{"formula": "AuHf2Ta", "sg": "P4/mmm, #123", "case": "Mo_Ta center, 1-in-8 replacement", "xc": "r²SCAN+rVV10", "DOS within ~0.4 eV of E_F [states/eV per atom]": 0.882}